Calculated properties

C16H11Cl4CsO6 (P-1), electrons / HSE06+SOC / peak relaxation-time-normalized power factor at 300 K 5.4 ×10¹⁰ W/(m K² s) / peak relaxation-time-normalized power factor at 600 K 8.7 ×10¹⁰ W/(m K² s) / peak relaxation-time-normalized power factor at 900 K 8.5 ×10¹⁰ W/(m K² s)
Ruddlesden–Popper Sr3Ti2O7, free carriers (electrons) / r2SCAN+SOC / peak relaxation-time-normalized power factor at 300 K 8.8 ×10¹⁰ W/(m K² s) / peak relaxation-time-normalized power factor at 600 K 20 ×10¹⁰ W/(m K² s) / peak relaxation-time-normalized power factor at 900 K 31 ×10¹⁰ W/(m K² s)